SiBr4 adsorbed on bare NiSi(010), in the setting Pnma, whose b is the shortest axis, coverage 0.89 per nm², intact / rev-vdW-DF2 (remark: not checked against measurements; may include a relaxation of the slab itself; the thin slab distorts; the surface is metastable, as it has a lower form; at best metastable, as a reacted form is lower in r2SCAN+rVV10) / adsorption energy (negative if bound) -0.69 eV
adsorbed CH3NCH2 species on the N-terminated (10-11) facet of ε-phase TaN / optB88-vdW//rev-vdW-DF2 (remark: the same calculation in rev-vdW-DF2 missed its lab check) / adsorption energy E_ads (negative = bound) -3.27 eV / ΔE_f (vs. CH4(g), NH3(g), H2(g)) -0.22 eV
AlEt3 adsorbed on bare Ge(100), with buckled dimers (p(2×2)), molecularly adsorbed at 0.78 per nm² / RPBE-D3//r²SCAN+rVV10 (remark: the same calculation in r2SCAN+rVV10 missed its lab check; counts from the monomer, though the vapour can be largely dimers; at best metastable, as a reacted form is lower in r2SCAN+rVV10) / adsorption energy (negative if bound) -0.97 eV
atomic Cl adsorbed on bare anatase TiO2(101), coverage 0.86 per nm² / r²SCAN+rVV10 (remark: not checked against measurements) / adsorption energy (negative if bound) -0.70 eV / energy of adsorption from half an isolated Cl2 molecule 0.60 eV
Al(CH3)3 adsorbed on Al-terminated RuAl(100) precovered with 2.5 acac per nm², 1.61 nm² cell, acac: acetylacetonate / r²SCAN+rVV10//rev-vdW-DF2 (remark: the same calculation in rev-vdW-DF2 missed its lab check on clean surfaces) / adsorption energy E_ads (negative = bound) -1.72 eV
iPrOH adsorbed on amorphous Al2O3 with 7.2 F per nm², molecularly adsorbed at 0.90 per nm² / ωB97M-V//r²SCAN+rVV10 (remark: not checked against measurements; one small patch, and a learned potential made the glass; the surface is metastable, as it has a lower form) / adsorption energy (negative if bound) -1.76 eV
BuSH adsorbed on a free monolayer of MoS2, molecularly adsorbed at 0.72 per nm² / HSE06-D3//r²SCAN+rVV10 (remark: not checked against measurements) / adsorption energy (negative if bound) -0.68 eV
ZrCl4/fluorinated w-ZnO(10-10) (11.9 F nm⁻²), molecularly adsorbed at 0.75 per nm² / ωB97M-V//r²SCAN+rVV10 (remark: not checked against measurements; the surface is metastable, as it has a lower form; at best metastable, as a reacted form is lower in r2SCAN+rVV10; a bond of the surface opens) / adsorption energy (negative if bound) -2.42 eV
RuCp2 adsorbed on 4H-SiC(0001), with one OH on each top Si atom, molecularly adsorbed at 1.02 per nm² / ωB97M-V//r²SCAN+rVV10 (remark: not checked against measurements; an idealized termination) / adsorption energy (negative if bound) -0.61 eV
AlCl3 on an initially clean (10-10) surface of GaN, molecularly adsorbed at 1.01 per nm² / RPA@PBEsol//r²SCAN+rVV10 (remark: not checked against measurements; counts from the monomer, though the vapour can be largely dimers; at best metastable, as a reacted form is lower in r2SCAN+rVV10) / adsorption energy (negative if bound) -3.06 eV
atomic F coadsorbed with 23.4 preadsorbed B atoms per nm² on Mo(321), cell cross-section 1.11 nm^2 / RPBE//rev-vdW-DF2 (remark: the same calculation in rev-vdW-DF2 missed its lab check on clean surfaces; the surface itself rearranges; the layer rearranges into a lower form than its reference) / adsorption energy E_ads (negative = bound) -4.52 eV / E_ads − E_ads(clean surface), positive if weaker 0.84 eV
Ru(dmpd)2 adsorbed on Ru(0001) precovered with 7.5 O per nm², 1.59 nm² cell, dmpd: 2,4-dimethylpentadienyl / optB88-vdW//rev-vdW-DF2 (remark: the same calculation in rev-vdW-DF2 missed its lab check on clean surfaces) / adsorption energy E_ads (negative = bound) -1.32 eV / E_ads − E_ads(clean surface), positive if weaker -0.21 eV
CO adsorbed on Al-terminated Al3Ti(110) / optB88-vdW//rev-vdW-DF2 (remark: the same calculation in rev-vdW-DF2 missed its lab check) / adsorption energy E_ads (negative = bound) -1.23 eV / ΔE_f (vs. CH4(g), H2O(g), H2(g)) 1.40 eV
CH3CHCH2 adsorbed on NiAl(110) exposing both Al and Ni atoms / RPBE//rev-vdW-DF2 (remark: the same calculation in rev-vdW-DF2 missed its lab check) / adsorption energy E_ads (negative = bound) 0.35 eV / ΔE_f [CH4(g)/H2(g) reference] 3.38 eV
acetylacetone (enol) adsorbed on hydroxylated monoclinic HfO2(-111), with 2.3 terminal OH and 2.3 bridging OH per nm², molecularly adsorbed at 0.76 per nm² / RPBE-D3//r²SCAN+rVV10 (remark: not checked against measurements; at best metastable, as a reacted form is lower in r2SCAN+rVV10; a bond of the surface opens) / adsorption energy (negative if bound) -0.76 eV
AlCpCl2 adsorbed on Al/Ir-terminated IrAl(110) / optB88-vdW//rev-vdW-DF2 (remark: the same calculation in rev-vdW-DF2 missed its lab check) / adsorption energy E_ads (negative = bound) -2.91 eV / reaction energy to form it from solid aluminum and gaseous CH4, HCl and H2 0.51 eV